DFT results

1. a-Ta₂O₅ with an OH site density of 4.7 sites/nm², reaction BuPO3H2 → O2P(OH)Bu* + H* (by O-H scission; BuPO3H2 = butylphosphonic acid), 1.27 nm² surface unit cell, gas-phase pressure of 10 Pa: transition-state theory on r2SCAN+rVV10 (remark: this method missed its lab check on sticking probabilities; one patch of a glass that a learned potential made; the slab has a lower form; with estimated vibrations) log10(A / s⁻¹) for the reaction from the adsorbed state at 250 °C 13.6, log10 of the rate constant from the adsorbed state in s⁻¹ at 250 °C 10.9
2. bare (111) face of copper, reaction MoCl5 → MoCl4* + Cl* at a full inhibitor layer of butanethiol (bound by BuSH → C4H9S* + ½ H2; 6.1 per nm²), less one molecule per cell,, 1.48 nm² surface unit cell, gas-phase pressure of 10 Pa: transition-state theory on r2SCAN+rVV10 (remark: not checked against measurements; each molecule is taken to wait as the bound ion; from a constrained structure, not a true saddle; includes a rearrangement of the surface; the adsorbed precursor is ionized, so this holds only at about one per cell; the inhibitors move aside, over an unknown barrier; the top may be a constrained point on the way into the layer; with estimated vibrations) log10(A / s⁻¹) for the reaction from the adsorbed state at 400 °C 12.2, log10 of the rate constant from the adsorbed state in s⁻¹ at 400 °C 8.5
3. bare (110) face of tungsten, reaction [C4H4N]* + Mo(CO)6 → [C4H4N]Mo(CO)5* + CO at a full inhibitor layer of pyrrole (bound by pyrrole → C4H4N* + ½ H2; 4.7 per nm²), less one molecule per cell,, 1.48 nm² surface unit cell, gas-phase pressure of 10 Pa: transition-state theory on r2SCAN+rVV10 (remark: not checked against measurements; from a constrained structure, not a true saddle; with estimated vibrations) log10(A / s⁻¹) for the reaction from the adsorbed state at 250 °C 13.1, log10 of the rate constant from the adsorbed state in s⁻¹ at 250 °C -21.5
4. bare (0001) face of ruthenium, reaction RuCpEt(CO)2 → Ru(C5H5)Et(CO)* + CO* (RuCpEt(CO)2 = dicarbonyl(cyclopentadienyl)(ethyl)ruthenium) at a full inhibitor layer of butanethiol (bound by BuSH → C4H9S* + ½ H2; 5.7 per nm²), 1.57 nm² surface unit cell, gas-phase pressure of 10 Pa: transition-state theory on r2SCAN+rVV10 (remark: not checked against measurements; a structure isn't fully relaxed; a surface atom is drawn up, over an unknown barrier; from a constrained structure, not a true saddle; the inhibitors move aside, over an unknown barrier; with estimated vibrations) log10(A / s⁻¹) for the reaction from the adsorbed state at 250 °C 11.1, log10 of the rate constant from the adsorbed state in s⁻¹ at 250 °C -40.3
5. a-SiO₂ with an OH site density of 4.1 sites/nm², reaction Ru(PhEt)(Et-chd) → Ru(PhEt)* + Et-chd (Ru(PhEt)(Et-chd) = (1-ethyl-1,4-cyclohexadiene)(ethylbenzene)ruthenium) at a full inhibitor layer of butylphosphonic acid (bound by BuPO3H2 + OH* → PC4H10O3* + H2O; 3.4 per nm²), less one molecule per cell,, 1.45 nm² surface unit cell, gas-phase pressure of 10 Pa: transition-state theory on r2SCAN+rVV10 (remark: not checked against measurements; from a constrained structure, not a true saddle; one patch of a glass that a learned potential made; the constraint may raise the top; the slab has a lower form; the true top may be higher; with estimated vibrations) log10(A / s⁻¹) for the reaction from the adsorbed state at 250 °C 13.1, log10 of the rate constant from the adsorbed state in s⁻¹ at 250 °C -17.1
6. amorphous Si₃N₄ surface with 4.3 NH₂ nm⁻² and 4.3 NH nm⁻², reaction Mo(CO)6 → MoC6O6(NH2)* (in which the surface's Si-N bond parts, with what it took from the surface in brackets) at a full inhibitor layer of hexafluoroacetylacetone (enol) (bound by Hhfac + NH2* → C5HO2F6* + NH3; 1.7 per nm²), 1.16 nm² surface unit cell, gas-phase pressure of 10 Pa: transition-state theory on r2SCAN+rVV10 (remark: not checked against measurements; its edge-sharing tetrahedra may be unusually reactive; one patch of a glass that a learned potential made; the slab has a lower form; with estimated vibrations) log10(A / s⁻¹) for the reaction from the adsorbed state at 250 °C 12.2, log10 of the rate constant from the adsorbed state in s⁻¹ at 250 °C -4.3
7. a-HfO₂ with an OH site density of 6.7 sites/nm², reaction O-[C3H7Cl2Si]* + Hf(NMe2)4 → O-Hf(NMe2)3* + [C3H7Cl2Si]NMe2* (Hf(NMe2)4 = tetrakis(dimethylamido)hafnium) at a full inhibitor layer of trichloro(propyl)silane (bound by Si(nPr)Cl3 + H* → SiC3H7Cl2* + HCl; 2.5 per nm²), 1.19 nm² surface unit cell, gas-phase pressure of 10 Pa: transition-state theory on r2SCAN+rVV10 (remark: not checked against measurements; one patch of a glass that a learned potential made; with estimated vibrations) log10(A / s⁻¹) for the reaction from the adsorbed state at 250 °C 8.6, log10 of the rate constant from the adsorbed state in s⁻¹ at 250 °C -16.5
8. bare Mo(110), reaction Ru(EtCp)(NC4H4) → Ru(EtCp)* + NC4H4* (Ru(EtCp)(NC4H4) = (ethylcyclopentadienyl)(pyrrolyl)ruthenium), 1.12 nm² cell, gas at 10 Pa: transition-state theory on r2SCAN+rVV10 (remark: this method missed its lab check on sticking probabilities; a higher saddle may lie on the way; the adsorbed molecule has a nearly broken bond) log10(A / s⁻¹) for the reaction from the adsorbed state at 250 °C 12.1, log10 of the rate constant from the adsorbed state in s⁻¹ at 250 °C 9.4
9. a-Al₂O₃ with an OH site density of 7.2 sites/nm², reaction O-H* + Mo(NMe2)4 → O-Mo(NMe2)3* + HNMe2 (Mo(NMe2)4 = tetrakis(dimethylamido)molybdenum) at a full inhibitor layer of (dimethylamino)trimethylsilane (bound by SiMe3(NMe2) + H* → SiC3H9* + C2H7N; 2.7 per nm²), 1.11 nm² surface unit cell, gas-phase pressure of 10 Pa: transition-state theory on r2SCAN+rVV10 (remark: not checked against measurements; one patch of a glass that a learned potential made; the slab has a lower form; with estimated vibrations) log10(A / s⁻¹) for the reaction from the adsorbed state at 250 °C 9.4, log10 of the rate constant from the adsorbed state in s⁻¹ at 250 °C -12.0
10. bare Co(0001), reaction CoCp2 → Co(C5H5)* + C5H5* (CoCp2 = bis(cyclopentadienyl)cobalt) at a full inhibitor layer of aniline (bound by aniline → C6H6N* + ½ H2; 2.0 per nm²), 1.47 nm² cell, gas at 10 Pa: transition-state theory on r2SCAN+rVV10 (remark: not checked against measurements; a surface atom is drawn up, over an unknown barrier; an upper limit; from a constrained structure, not a true saddle; the true top may be higher; with estimated vibrations) log10(A / s⁻¹) for the reaction from the adsorbed state at 250 °C 11.2, log10 of the rate constant from the adsorbed state in s⁻¹ at 250 °C -11.4
11. native oxide of tungsten, modeled as amorphous WO₃ with 4.1 OH per nm², reaction O-H* + Ru(EtCp)(NC4H4) → O-Ru(NC4H4)* + EtCpH (Ru(EtCp)(NC4H4) = (ethylcyclopentadienyl)(pyrrolyl)ruthenium), 1.46 nm² surface unit cell, gas-phase pressure of 10 Pa: transition-state theory on r2SCAN+rVV10 (remark: this method missed its lab check on sticking probabilities; a lower path may exist; one patch of a glass that a learned potential made; with estimated vibrations) log10(A / s⁻¹) for the reaction from the adsorbed state at 250 °C 13.2, log10 of the rate constant from the adsorbed state in s⁻¹ at 250 °C -2.0
12. H-capped silicon (100)-(2×1) surface, one H on each atom of the dimers, reaction Si-H* + BuSH → Si-SBu* + H2 (BuSH = butanethiol), 1.18 nm² surface unit cell, gas-phase pressure of 10 Pa: transition-state theory on r2SCAN+rVV10 (remark: this method missed its lab check on sticking probabilities; with estimated vibrations) log10(A / s⁻¹) for the reaction from the adsorbed state at 250 °C 12.0, log10 of the rate constant from the adsorbed state in s⁻¹ at 250 °C -2.8